{"formula": "orthorhombic Ag2NiCoF7", "sg": "Imma", "xc": "r2SCAN+U shifted to the HSE06 gap", "computed onset above band gap [eV]": 0.05, "onset of direct absorption at 10 per μm [eV]": 2.02, "direct absorption at 589 nm [per μm]": 35, "efficiency of an ideal solar cell 0.5 μm thick by direct absorption [%]": 22.6}
{"formula": "hexagonal Dy3FeGaS7", "sg": "P63", "xc": "r2SCAN shifted to the HSE06 gap", "remark": "4f levels left out", "computed onset above band gap [eV]": 0.37, "onset of direct absorption at 10 per μm [eV]": 3.59, "direct absorption at 589 nm [per μm]": 0.00, "efficiency of an ideal solar cell 0.5 μm thick by direct absorption [%]": 3.8}
{"formula": "trigonal BaBi(PO4)2", "sg": "P-3", "xc": "r2SCAN shifted to the HSE06 gap", "computed onset above band gap [eV]": 0.08, "onset of direct absorption at 10 per μm [eV]": 1.13, "direct absorption at 589 nm [per μm]": 35, "efficiency of an ideal solar cell 0.5 μm thick by direct absorption [%]": 17.7}
{"formula": "trigonal TlLaSnBr6", "sg": "P-31c", "xc": "r2SCAN shifted to the HSE06 gap+SOC", "computed onset above band gap [eV]": 0.19, "efficiency of an ideal solar cell 0.5 μm thick by direct absorption [%]": 0.2}
{"formula": "AuSe2O5", "sg": "C2/c", "xc": "r2SCAN+rVV10 shifted to the HSE06 gap", "computed onset above band gap [eV]": 0.11, "direct absorption at 589 nm [per μm]": 39}
{"formula": "triclinic Rb2Cu3Br8", "sg": "P-1", "xc": "r2SCAN+rVV10 shifted to the HSE06 gap", "computed onset above band gap [eV]": 0.13, "onset of direct absorption at 10 per μm [eV]": 2.37, "direct absorption at 589 nm [per μm]": 1.6, "efficiency of an ideal solar cell 0.5 μm thick by direct absorption [%]": 19.2}
{"formula": "triclinic C14H16N2O", "sg": "P-1", "xc": "r2SCAN+rVV10 shifted to the HSE06 gap", "computed onset above band gap [eV]": 0.05}
{"formula": "monoclinic Na4AgAuAs2", "sg": "C2/m", "xc": "r2SCAN shifted to the HSE06 gap", "computed onset above band gap [eV]": 0.25, "direct absorption at 589 nm [per μm]": 25}
{"formula": "orthorhombic BaSr2RhO5", "sg": "Immm", "xc": "r2SCAN shifted to the HSE06 gap", "computed onset above band gap [eV]": 0.16, "direct absorption at 589 nm [per μm]": 43}
{"formula": "TlCoVS3", "sg": "P21/m", "xc": "r2SCAN shifted to the HSE06 gap", "computed onset above band gap [eV]": 0.05, "onset of direct absorption at 10 per μm [eV]": 1.40, "direct absorption at 589 nm [per μm]": 30, "efficiency of an ideal solar cell 0.5 μm thick by direct absorption [%]": 31.4}
{"formula": "monoclinic FeVSe3", "sg": "P21", "xc": "r2SCAN+rVV10 shifted to the HSE06 gap", "computed onset above band gap [eV]": 0.06, "onset of direct absorption at 10 per μm [eV]": 1.59, "direct absorption at 589 nm [per μm]": 23, "efficiency of an ideal solar cell 0.5 μm thick by direct absorption [%]": 30.1}
{"formula": "tetragonal Ti2TaO6", "sg": "P42nm", "xc": "r2SCAN+U shifted to the HSE06 gap", "computed onset above band gap [eV]": 0.28, "direct absorption at 589 nm [per μm]": 24, "efficiency of an ideal solar cell 0.5 μm thick by direct absorption [%]": 20.2}
{"formula": "triclinic Rb2Fe2Br7", "sg": "P1", "xc": "r2SCAN+U+rVV10 shifted to the HSE06 gap", "computed onset above band gap [eV]": 0.02, "onset of direct absorption at 10 per μm [eV]": 3.29, "direct absorption at 589 nm [per μm]": 0.11, "efficiency of an ideal solar cell 0.5 μm thick by direct absorption [%]": 18.4}
{"formula": "Cs3Sr2NpSe6", "sg": "C2/m", "xc": "r2SCAN+rVV10 shifted to the HSE06 gap", "computed onset above band gap [eV]": 0.31, "onset of direct absorption at 10 per μm [eV]": 2.09, "direct absorption at 589 nm [per μm]": 11, "efficiency of an ideal solar cell 0.5 μm thick by direct absorption [%]": 23.7}
{"formula": "orthorhombic CeEuAgTe2Se", "sg": "Cmcm", "xc": "r2SCAN+rVV10 shifted to the HSE06 gap", "computed onset above band gap [eV]": 0.25, "onset of direct absorption at 10 per μm [eV]": 1.82, "direct absorption at 589 nm [per μm]": 7.9, "efficiency of an ideal solar cell 0.5 μm thick by direct absorption [%]": 24.7}
{"formula": "monoclinic SrTiOsO6", "sg": "C2", "xc": "r2SCAN shifted to the HSE06 gap", "computed onset above band gap [eV]": 0.02, "direct absorption at 589 nm [per μm]": 1.9}
{"formula": "monoclinic K2Hg2NiBr8", "sg": "C2/m", "xc": "r2SCAN+U+rVV10 shifted to the HSE06 gap", "computed onset above band gap [eV]": 0.41, "onset of direct absorption at 10 per μm [eV]": 3.78, "direct absorption at 589 nm [per μm]": 0.00, "efficiency of an ideal solar cell 0.5 μm thick by direct absorption [%]": 3.8}